Computed values

Within HSEsol, monoclinic CuAlSeS (#8) (remark: doubtful) is found to have a calculated band gap of 0.43 eV.
monoclinic PoSe2 (#12) was studied in rVV10 (remark: doubtful: the gap is so narrow that the bands may be crossed or inverted), where its calculated band gap equals 0.09 eV.
tetragonal LaCoAl6 (#123) was studied in LAK, where its calculated band gap equals 0.00 eV.
Within HISS, rhombohedral MnPtF6 (#148) is found to have a calculated band gap of 4.96 eV.
Within HSE06 hybrid DFT, LiInSSe (I212121) (+3% uniaxial strain along [100]) is found to have a calculated band gap of 2.87 eV.
cubic ordered Mg0.75Zn0.25Se (#215) was studied in WC, where its calculated band gap equals 2.04 eV.
Within r2SCAN meta-GGA, orthorhombic CaLaRhPt (#38) (at the lattice parameters of CaLaRhNi) is found to have a calculated band gap of 0.00 eV.
monoclinic K2ScSbS4 (#10) was studied in HISS, where its calculated band gap equals 2.34 eV.